First-principles data

| Formula | System | Functional | Remark | Vacancy binding energy, Eb, with a neighbouring Ru vacancy (positive if attractive) [eV] |
|---|---|---|---|---|
| Zn_Ru substitutional defect in amorphous Ru₇₂B₂₈ | site-averaged | PBEsol on r2SCAN geometries | not checked against measurements; a learned potential made the glass; some hops differ from the host atom's; sites were chosen for an easy hop of the host's atom | 0.24 |
| Ge on Ru's site in amorphous Ru37Ta37N26 | mean over sites | PBEsol on r2SCAN geometries | not checked against measurements; a learned potential made the glass; some hops differ from the host atom's; only 1 site gave a value; sites were chosen for an easy hop of the host's atom | -0.13 |